{"formula": "clean Ru(0001) surface", "case": "Hf atom (in Cl3Hf; bonded to 3 Cl, and to 3 Ru of the surface) of the adsorbed product of the step HfCl4 → HfCl3* + Cl*, coverage 0.99 per nm²", "xc": "r2SCAN+rVV10", "remark": "the product may have lower forms", "minimum bond distance r_min(Hf–Cl) [Å]": 2.33, "largest bond length d(Hf–Cl) [Å]": 2.41, "shortest Hf–Ru bond length to the surface [Å]": 2.53, "length of the longest bond from hafnium to surface ruthenium [Å]": 3.01, "vertical distance above the highest heavy atom of the adsorbate-free surface [Å]": 2.3}
{"formula": "Si(100)-(2×1), with one NH2 and one H on each dimer, and every NH2 on the same side of the row", "case": "Hf atom (in Cl3Hf; bonded to 3 Cl, and to 2 N of the surface) of the adsorbed product of the step N-H* + HfCl4 → N-HfCl3* + HCl, coverage 0.85 per nm²", "xc": "r2SCAN+rVV10", "remark": "the product may have lower forms", "minimum bond distance r_min(Hf–Cl) [Å]": 2.33, "largest bond length d(Hf–Cl) [Å]": 2.41, "shortest Hf–N bond length to the surface [Å]": 2.00, "length of the longest bond from hafnium to surface nitrogen [Å]": 2.35, "vertical distance above the highest heavy atom of the adsorbate-free surface [Å]": 1.0}
{"formula": "AlN(0001), with OH on three in four of the top Al atoms and H2O on the rest", "case": "Hf atom (bonded to 4 Cl, and to 3 O of the surface) of intact adsorbed HfCl4, coverage 1.00 per nm²", "xc": "r2SCAN+rVV10", "remark": "the slab has an unscreened polarization field; the surface is metastable, as it has a lower form; at best metastable, as a reacted form is lower; a bond of the surface opens", "minimum bond distance r_min(Hf–Cl) [Å]": 2.41, "largest bond length d(Hf–Cl) [Å]": 2.65, "shortest Hf–O bond length to the surface [Å]": 2.17, "length of the longest bond from hafnium to surface oxygen [Å]": 2.32, "vertical distance above the highest heavy atom of the adsorbate-free surface [Å]": 1.5}
{"formula": "clean Rh(111) surface", "case": "Hf atom (in Cl3Hf; bonded to 3 Cl, and to 3 Rh of the surface) of the adsorbed product of the step HfCl4 → HfCl3* + Cl*, coverage 1.01 per nm²", "xc": "r2SCAN+rVV10", "remark": "the product may have lower forms", "minimum bond distance r_min(Hf–Cl) [Å]": 2.33, "largest bond length d(Hf–Cl) [Å]": 2.41, "shortest Hf–Rh bond length to the surface [Å]": 2.46, "length of the longest bond from hafnium to surface rhodium [Å]": 2.89, "vertical distance above the highest heavy atom of the adsorbate-free surface [Å]": 2.2}